Formula & Symmetry & Case & Functional & Remark & Result \\
\hline
Pca2₁ Hf₀.₅Zr₀.₅O₂ with 6.25% Ga on cation sites, compensated by vacancies on 1.56% of O sites & - & Hf₁₅Zr₁₅Ga₂O₆₃ SQS (one configuration), (001) film strained biaxially by 0%, collective polarization reversal, o-t-o path & PBEsol & not checked against measurements & switching barrier E_b 42.9 meV per formula unit; energy of the switched state relative to the initial state, with the dopant sites unchanged 32.8 meV per formula unit; P_sp (half the switching charge along c) 46.0 μC/cm2 \\
conversion of the ring species cyclo[C(CH₂)CHCHCHCH]* to cyclo[C(CH)CHCHCHCH]* with release of H* onto Rh(211) & - & - & rev-vdW-DF2 & - & C-H bond length in the transition state (breaking bond) 1.68 Å; magnitude of the imaginary vibrational wavenumber at the saddle point, slab kept rigid 773 cm-1; net Bader charge of the adsorbate at the transition state -0.30 e; zero-point energy correction to the forward activation energy -0.15 eV \\
GaN (gallium(III) nitride) & - & point defect Sr(Ga), charge state -1, free-carrier scattering neglected, directionally averaged & r²SCAN + T-matrix and Boltzmann transport & this method missed its lab check on dopants that give free carriers; the defect's scattering is probably a little low & defect concentration n_d that lowers κ_L by 10% at room temperature 3.4e+18 cm⁻³; defect concentration n_d that lowers κ_L by 50% at room temperature 6.1e+19 cm⁻³ \\
the reaction H2* → 2 H* on Mo(110) precovered with 10.7 H per nm² & - & 1.12 nm² cell & RPBE//rev-vdW-DF2 & not checked against measurements; it may split as it lands & ΔE_r (each adsorbed species calculated separately) -1.05 eV \\
SiO₂ on a Si(110) substrate & - & Si dangling bond (backed by three Si, a centre of the Pb family) near the interface, in the silicon, 1.0 Å away from interface 1 & HSE06 & one site in one model; shallow levels aren't counted & q(E_F = E_VBM), Si 1 e; q at E_F = E_CBM of Si -1 e \\
WOF₄* + SiCl₃* → WOF₃* + SiCl₃F* step on the (112) surface of tetragonal WSi₂ with Si termination & - & - & optB88-vdW//rev-vdW-DF2 & the same calculation in rev-vdW-DF2 missed its lab check; further bonds break past the saddle & activation barrier with respect to the separately adsorbed reactants 0.78 eV \\
gas-phase ion-pair formation e⁻ + InMe(AsH3) → InMe⁻ + AsH3⁺ + e⁻ & - & - & r²SCAN-D4//ωB97X-D3(BJ) & not checked against measurements & thermochemical threshold E_th(0 K) 9.55 eV \\
native copper oxide modeled as Cu₂O(100) with 5.6 bridging OH nm⁻² & - & reaction C5H7O2* + H* → Hacac at a full inhibitor layer of acetylacetone (enol) (bound by Hacac + OH* → C5H7O2* + H2O; 2.8 per nm²), 1.43 nm² surface unit cell & transition-state theory on HSE06-D3(BJ)//r²SCAN+rVV10 & r2SCAN+rVV10 missed its lab check on layers' densities and losses; its electronic state is in doubt & k_B T² d ln k_des/dT for the gaseous product at 250 °C 1.46 eV; log10 of the first-order rate constant for desorption of the gaseous product in s⁻¹ at 250 °C 4.5 \\
Sn:ZrO₂ in the antipolar Pbca phase, 6.25 cation% Sn & - & zero pressure, one Zr₃₀Sn₂O₆₄ SQS & HSE06 on r²SCAN+rVV10 geometries & not checked against measurements & energy of the highest filled state with respect to the polar Pca2_1 phase's, with the anions as the alignment reference -0.12 eV; ΔE_C relative to the polar Pca21 phase (aligned at the anions) -0.13 eV \\
rock-salt yttrium monosulfide & - & - & PBEsol + Boltzmann transport with electron-phonon scattering & the same calculation in r2SCAN missed its lab check & intrinsic (phonon-limited) resistivity ρ at 295 K 18.4 μΩ cm; electron mean free path at 295 K, ρλ/ρ_ph 5.28 nm \\
bare Cu(111) & - & (cyclopentadienyl)tris(dimethylamido)hafnium adsorbed on a full inhibitor layer of pivalic acid (bound by tBuCOOH → C5H9O2* + ½ H2; 3.4 per nm²), 1.48 nm² cell, gas at 10 Pa & transition-state theory on rev-vdW-DF2//r²SCAN+rVV10 & not checked against measurements; with estimated vibrations & log10 of the equilibrium fractional coverage of the molecular (non-dissociated) precursor state at 250 °C, ignoring its reactions -10.6 \\
reaction H₂SO₄ + Si(OH)₃(NHSiH₃) → SiH₃(NH₂) + Si(OH)₃(OS(O)₂(OH)) in water & - & undissociated species, c = 1 mol/L, pure H2O as implicit solvent only & ωB97M-V/SMD//B3LYP-D4 & checked against only a few measurements & free energy of reaction ΔG_r (T = 25 °C) -23.0 kJ mol⁻¹; ΔE_rxn (electronic) -25.7 kJ mol⁻¹ \\
cubic TiN (titanium mononitride) & Fm-3m & point defect Ru(Ti) & optB86b-vdW on r²SCAN geometries & not checked against measurements & Ru impurity formation energy, referenced to bulk Ru and bulk Ti 4.98 eV \\
N out-diffusion at the Pt(111) surface & - & 2.1 N atoms/nm², from the most stable subsurface site within 2.15 Å of the surface to the most stable surface site & RPBE + harmonic transition-state theory on rescaled rev-vdW-DF2 geometries and vibrations & - & lg(k/s⁻¹) at 200 °C 11.6; lg(k/s⁻¹) at 300 °C 11.9; lg(k/s⁻¹) at 400 °C 12.0 \\
low-density a-InGaZnO₄ (ρ = 4.75 g/cm³) & - & In atom (bonded to 5 O; 3.59 Å from the defect) at an O vacancy holding one H (charge +1; as H on metal; the missing O was bonded to 2 In and 1 Zn; nearest metals In at 1.7 Å, In at 2.4 Å, Ga at 3.1 Å, Zn at 3.3 Å and In at 3.6 Å) & r²SCAN & such values missed their lab check, which had only other elements; a learned potential made the glass & ¹¹⁵In quadrupolar coupling constant C_Q 351 MHz; EFG tensor asymmetry 0.24 \\
interstitial H in amorphous Ga-Zn oxide (Ga:Zn = 1:5) & - & charge 0, with H bonded to Zn at 1.82 Å, Zn at 1.84 Å, and 2.49 Å from the nearest O & r²SCAN & a learned potential made the glass & Bader charge of the hydrogen atom -0.23 e \\
oxygen interstitial (O_i) in amorphous In-Ga oxide with In:Ga = 1:2 & - & at a site where it rests at charge 0 as a peroxide ion, with O bonded to Ga at 1.95 Å, In at 2.31 Å, In at 2.54 Å, and O bonded to In at 2.19 Å, In at 2.22 Å, In at 2.49 Å, Fermi level at the conduction band minimum, against ½O2 & r²SCAN & a learned potential made the glass; not checked against measurements, and a related check on crystals missed; one site in one model & formation energy of the defect in the 0 charge state 0.90 eV; formation energy of the defect in the -2 charge state -1.57 eV \\
bare Cu(111) surface versus a methylated amorphous SiO₂ surface used to model SiOCH, with 2.8 Si-CH₃ and 1.4 OH per nm² & - & initial uptake of bis(ethylcyclopentadienyl)ruthenium after the inhibitor methanesulfonic acid (100 Pa; a layer with a one-molecule gap in each cell wherever it stays, which leaves SiOCH with none), precursor pressure of 10 Pa & transition-state theory on rev-vdW-DF2//r²SCAN+rVV10 (no better than guessing on published processes) & this method missed its lab check on sticking probabilities; first steps on ideal surfaces, not a film's selectivity; one patch of a glass that a learned potential made; the limits are for a further step that takes 1 s or no time; the slab may have a lower form; this approach missed its lab check on selectivity; uptake on Cu(111) is rough; uptake on SiOCH may be too high & lower bound on the orders of magnitude by which uptake is faster on Cu(111) than on SiOCH at 150 °C 1.9; upper end of the range of log10(rate on Cu(111) / rate on SiOCH) for uptake at 150 °C 4.9 \\
dissociative electron attachment to gas-phase WCl₂(NH₂) forming NH₂⁻ and WCl₂ & - & - & CCSD(T)//ωB97X-D3(BJ) & not checked against measurements; a ground state's spin is unsure & thermochemical threshold E_th(0 K) 3.52 eV \\
anatase TiO2 & I41/amd & Fe on Ti's site, charge 0, spin 2, about D2d symmetry, nucleus: Fe with 6 O at 1.83 to 1.98 Å, part of the defect and with the most spin & PBEsol on HSE06 geometries & - & Voronoi spin population of the atom 3.138 electrons \\
one Sn atom on free-standing monolayer 1H-WSe2 with O in place of one Se of the upper face & - & where it lands from below & r²SCAN+rVV10 & - & Q_B(Sn) 0.19 e; Hirshfeld-partitioned spin magnetization on Sn 1.47 μ_B; net spin magnetization 2 μ_B; distance of closest approach between Sn and Se atoms 2.67 Å \\
gaseous PFBr⁻ & - & singlet, anion of: bromofluorophosphorus & ωB97X-D3(BJ) & - & P partial atomic charge (Hirshfeld) -0.39 e; F partial atomic charge (Hirshfeld) -0.26 e; Br partial atomic charge (Hirshfeld) -0.36 e \\
He + Be system (two neutral atoms in free space) & - & lowest electronic state found, relative to the separated-atom limit & scalar-relativistic Hartree-Fock & not checked against measurements & pair interaction energy at an interatomic distance of 1.2 Å 2.681 eV; pair interaction energy at an interatomic distance of 1.3 Å 2.295 eV; pair interaction energy at an interatomic distance of 1.4 Å 1.931 eV; pair interaction energy at an interatomic distance of 1.5 Å 1.635 eV; pair interaction energy at an interatomic distance of 1.6 Å 1.381 eV; pair interaction energy at an interatomic distance of 1.8 Å 0.962 eV \\
the reaction Al(C2H5)2(Cp)* → Al(C2H5)(Cp)* + C2H5* on Al-terminated θ-CuAl2(001) & - & - & optB88-vdW//rev-vdW-DF2 & the same calculation in rev-vdW-DF2 missed its lab check & forward activation barrier from the adsorbed reactant 0.17 eV; transition-state energy referenced to the vapor-phase reactant -0.98 eV \\